Calculated properties

HSE06 gives a (010)-oriented surface of Li$_2$TlCl$_3$ (lithium thallium chloride) in Immm (12.8 Å thick film) a computed minimum direct band gap of 4.592 eV.
PBEsol gives the (100) surface of U2Pd2Sn in P4/mbm (7.4 Å film) a net magnetic moment μ of 1.05 μ_B/atom.
PBEsol predicts that a (110)-oriented surface of Sc-Hf-Cu compound Sc$_4$HfCu$_5$ in P4/mmm (9.0 Å thick film) has a vacuum work function of 3.64 eV.
PBEsol predicts that the (100) tetragonal Tl2PtCl5Br surface in #107 (13.8 Å slab) has a VBM depth below vacuum of 6.75 eV.